{"formula": "C9H12N2O6", "sg": "P1, no. 1", "xc": "HSE06", "calculated band gap [eV]": 4.33}
{"formula": "YSc2PtAu2In3", "sg": "Amm2", "xc": "r2SCAN", "resistivity times mean free path along worst axis [×10⁻¹⁶ Ω m²]": 44.7}
{"formula": "La6Ag5", "sg": "Immm", "xc": "r2SCAN", "formation energy [eV/atom]": -0.18}
{"formula": "O12Sc5Tc2", "sg": "C2/m, no. 12", "xc": "r2SCAN", "energy above hull [meV/atom]": 24, "cohesive energy [eV/atom]": 6.58, "density [g/cm³]": 4.77}
{"formula": "ScPtZn3", "sg": "Pm-3m", "xc": "r2SCAN", "volume [Å³/atom]": 16.0}
{"formula": "LuTaO4", "sg": "I41/a", "xc": "r2SCAN", "distance to the next valence band [eV]": 0.00}
{"formula": "CuRh9Ti2", "sg": "P4/mmm, no. 123", "xc": "r2SCAN", "electrons per atom (filled shells, Ti 3d)": 2.7, "band centre from the Fermi level (filled shells, Ti 3d) [eV]": -2.52, "electrons per atom (filled shells, Rh 4d)": 8.2, "band centre from the Fermi level (filled shells, Rh 4d) [eV]": -2.86, "electrons per atom (filled shells, Cu 3d)": 9.7, "band centre from the Fermi level (filled shells, Cu 3d) [eV]": -2.74}
{"formula": "CdCl4NaRb", "sg": "P21/m, no. 11", "xc": "r2SCAN with spin–orbit coupling", "valence spin splitting [meV]": 0.00, "valence spin splitting coefficient α [eV Å]": 0.00, "conduction spin splitting [meV]": 0.00, "conduction spin splitting coefficient α [eV Å]": 0.00}